Calculated properties

We ran r2SCAN on a defect pair of Al at the Si position and C at the Si position in alpha-quartz SiO2 (P3_221) and found that its complex binding energy ((Al_Si-C_Si)^+1 formed from Al_Si^0 + C_Si^+1, isolated defects minus complex) is 0.81 eV, its complex binding energy ((Al_Si-C_Si)^0 formed from Al_Si^0 + C_Si^0, isolated defects minus complex) is 0.84 eV and its complex binding energy ((Al_Si-C_Si)^-1 formed from Al_Si^-1 + C_Si^0, isolated defects minus complex) is 0.43 eV.

We ran HSE06 on a defect pair of Be at the Si position and interstitial F in 4H-SiC (remark: the host may rearrange around Be_Si–F_i(+1); Be_Si–F_i can rearrange into a lower defect) and found that its complex binding energy (Fermi energy at the valence band edge, isolated defects minus complex) is 2.66 eV.

We ran r2SCAN on S on O's site next to Sn on Hf's site in monoclinic HfO2 (P21/c) (remark: S_O–Sn_Hf(+8) has rearranged away from the named sites; the host may rearrange around S_O–Sn_Hf(+8); S_O–Sn_Hf(+8) may not be converged; S_O(+8) may not be converged; a level of S_O–Sn_Hf may be missing) and found that its complex binding energy ((S_O-Sn_Hf)^+8 formed from S_O^+8 + Sn_Hf^0, isolated defects minus complex) is -0.19 eV.

When a defect pair of F at the O position and a vacant Zr site in monoclinic ZrO2 is calculated with HSE06 (remark: the host may rearrange around F_O–v_Zr(+1); F_O–v_Zr can rearrange into a lower defect; the host may rearrange around v_Zr(0); v_Zr can rearrange into a lower defect), the complex binding energy (Fermi level at the host's own trapped hole's level, isolated defects minus complex) is 0.40 eV.

We ran r2SCAN on a defect pair of Hf at the Al position and N at the O position in alpha-Al2O3 (R-3c) and found that its complex binding energy ((Hf_Al-N_O)^+2 formed from Hf_Al^+1 + N_O^+1, isolated defects minus complex) is -0.30 eV, its complex binding energy ((Hf_Al-N_O)^+1 formed from Hf_Al^+1 + N_O^0, isolated defects minus complex) is 0.14 eV, its complex binding energy ((Hf_Al-N_O)^0 formed from Hf_Al^+1 + N_O^-1, isolated defects minus complex) is 0.95 eV, its complex binding energy ((Hf_Al-N_O)^-1 formed from Hf_Al^0 + N_O^-1, isolated defects minus complex) is 0.19 eV and its complex binding energy ((Hf_Al-N_O)^-2 formed from Hf_Al^-1 + N_O^-1, isolated defects minus complex) is -0.11 eV.

We ran PBE0 on Si on Al's site next to Zr on Al's site in wurtzite AlN (P63mc) (remark: the host may rearrange around Si_Al–Zr_Al(-2)) and found that its complex binding energy ((Si_Al-Zr_Al)^-2 formed from Si_Al^-1 + Zr_Al^-1, isolated defects minus complex) is 1.49 eV.

We ran r2SCAN on S on O's site next to interstitial Ga in β-Ga2O3 (C2/m) (remark: S_O–Ga_i(+7) may not be converged; S_O(+4) may not be converged; the host may rearrange around S_O(+4)) and found that its complex binding energy ((S_O-Ga_i)^+7 formed from S_O^+4 + Ga_i^+3, isolated defects minus complex) is -2.47 eV.

We ran r2SCAN on a defect pair of Cd at the Ga position and S at the N position in GaN and found that its complex binding energy ((Cd_Ga-S_N)^+1 formed from Cd_Ga^0 + S_N^+1, isolated defects minus complex) is 0.21 eV and its complex binding energy ((Cd_Ga-S_N)^0 formed from Cd_Ga^-1 + S_N^+1, isolated defects minus complex) is 0.56 eV.

When a defect pair of Si at the Hf position and Ta at the Hf position in HfZrO4 (Pc) (long-range-ordered alloy) is calculated with PBE0 (remark: some electrons of Si_Hf–Ta_Hf(-2) may be the host's own; some electrons of Si_Hf(-2) may be the host's own), the complex binding energy ((Si_Hf-Ta_Hf)^-2 formed from Si_Hf^-2 + Ta_Hf^0, isolated defects minus complex) is 0.19 eV.